First-principles data

PBE run on BaPb3 (R-3m), (0001) surface, 5.7 Å film finished: average DOS within approximately ±0.2 eV of the Fermi level = 0.441 states/eV per atom
WC run on C54 titanium digermanide (Fddd, orthorhombic), (100) surface plane, t_film = 6.3 Å finished: average DOS within approximately ±0.2 eV of the Fermi level = 0.915 states/eV per atom
PBEsol+D3(BJ) run on GaSb (gallium antimonide) (I-4m2, tetragonal), (100) surface plane, t_film = 16.3 Å (remark: doubtful) finished: average DOS within approximately ±0.2 eV of the Fermi level = 0.429 states/eV per atom
PBE run on L11 AgPt, (11-20) surface plane, t_film = 6.9 Å (remark: doubtful) finished: average DOS within approximately ±0.2 eV of the Fermi level = 0.496 states/eV per atom
PBEsol run on GeSi (Iba2, orthorhombic) finished: average DOS within approximately ±0.2 eV of the Fermi level = 0.205 states/eV per atom
PBE run on NbWCN (P3m1), (11-20) surface, 8.8 Å film finished: average DOS within approximately ±0.2 eV of the Fermi level = 0.526 states/eV per atom
PBEsol run on Mo (Im-3m), (111) surface, 8.1 Å film finished: average DOS within approximately ±0.2 eV of the Fermi level = 0.722 states/eV per atom
PBEsol run on SnSiGe2 (Pmn21) (remark: doubtful) finished: average DOS within approximately ±0.2 eV of the Fermi level = 0.032 states/eV per atom
rev-vdW-DF2 run on PtSn4-type IrSn4, (001) surface plane, t_film = 6.3 Å (remark: doubtful) finished: average DOS within approximately ±0.2 eV of the Fermi level = 0.879 states/eV per atom
r2SCAN run on P2Pd2Sr (I4/mmm, tetragonal), (100) surface plane, t_film = 4.2 Å (remark: doubtful) finished: average DOS within approximately ±0.2 eV of the Fermi level = 0.270 states/eV per atom
PBE run on B2 CoFe (Pm-3m, cubic) finished: average DOS within approximately ±0.2 eV of the Fermi level = 0.654 states/eV per atom, average Fermi velocity = 4.155 10⁵ m/s, degree of spin polarisation around EF = -55.30 %, highest spin magnetic moment among all atomic sites = 2.805 Bohr magnetons [experiment: ordered moment = 2.9 μB (for Fe)]
PBE run on CoTe2 (cobalt ditelluride), (010) thin film, roughly 9 Å in thickness, outermost Te sites occupied by S finished: average DOS within approximately ±0.2 eV of the Fermi level = 0.821 states/eV per atom
PBEsol run on GeNiPtSi (Pmm2, orthorhombic), (110) surface plane, t_film = 7.1 Å (remark: doubtful) finished: average DOS within approximately ±0.2 eV of the Fermi level = 0.305 states/eV per atom
PBE run on Au3K2 (Immm, orthorhombic), (100) surface plane, t_film = 4.8 Å finished: average DOS within approximately ±0.2 eV of the Fermi level = 0.372 states/eV per atom
LDA run on Mg5Pb (P-62m, hexagonal), (10-10) surface plane, t_film = 19.3 Å finished: average DOS within approximately ±0.2 eV of the Fermi level = 0.462 states/eV per atom
PBE run on AuBiCuSn (P3m1, trigonal) finished: average DOS within approximately ±0.2 eV of the Fermi level = 0.434 states/eV per atom, shear modulus (VRH average) = 19.16 GPa, Hill Young's modulus EH = 52.83 GPa, stiffness matrix element C11 = 93.04 GPa, stiffness matrix element C12 = 66.34 GPa, stiffness matrix element C13 = 54.15 GPa
PBE run on Ni (Fm-3m), (001) surface, 8.8 Å film finished: average DOS within approximately ±0.2 eV of the Fermi level = 1.722 states/eV per atom, degree of spin polarisation around EF = -79.86 %, highest spin magnetic moment among all atomic sites = 0.737 Bohr magnetons
PBEsol run on CoNiSi4 (R-3m, rhombohedral), (10-10) surface plane, t_film = 6.5 Å finished: average DOS within approximately ±0.2 eV of the Fermi level = 0.518 states/eV per atom
WC run on CGeSiSn (P3m1, trigonal) finished: average DOS within approximately ±0.2 eV of the Fermi level = 0.070 states/eV per atom
PBE run on marcasite iron ditelluride (Pnnm, orthorhombic), (010) surface plane, t_film = 12.3 Å (remark: doubtful) finished: average DOS within approximately ±0.2 eV of the Fermi level = 0.731 states/eV per atom
RPBE run on Li4Ag2InBi (R3m), (11-20) surface, 11.6 Å film finished: average DOS within approximately ±0.2 eV of the Fermi level = 0.282 states/eV per atom
PBE run on W2MoN3 (P-6m2), (11-20) surface, 7.1 Å film finished: average DOS within approximately ±0.2 eV of the Fermi level = 0.562 states/eV per atom
r2SCAN run on C3Hf2Ti (Immm, orthorhombic), (010) surface plane, t_film = 6.8 Å finished: average DOS within approximately ±0.2 eV of the Fermi level = 0.156 states/eV per atom
PW91 run on TiW4 (C2/m, monoclinic), (100) surface plane, t_film = 12.8 Å finished: average DOS within approximately ±0.2 eV of the Fermi level = 0.710 states/eV per atom